{"formula": "orthorhombic Ti3C2N", "sg": "No. 71", "xc": "G₀W₀@r2SCAN", "τ_e at 2 eV (G₀W₀) [fs]": 9.1, "G0W0 electron inelastic scattering length at 2 eV [nm]": 3.0, "G0W0 electron inelastic scattering length at 5 eV [nm]": 1.01, "G0W0 quasiparticle lifetime of holes 2 eV below the Fermi level [fs]": 16.4, "inelastic mean free path (IMFP) of 2 eV holes from G₀W₀ [nm]": 9.7}